Computed values

compound	space group	functional	lowest ω_opt(Γ) (< 0 if imaginary) [cm^-1]
CoCuAl₂	Fm3̄m, no. 225	SevenNet-0 (machine-learned potential)	102.0
BaSr₂Sc₂O₆	I4/mmm, no. 139	SevenNet-l3i5 (machine-learned potential)	49.82
In₃Al₂As₃Sb₂	Imm2, no. 44	DFT-PBEsol	37.37
Zr₂BiO₂	I4/mmm, no. 139	SevenNet-l3i5 (machine-learned potential)	80.91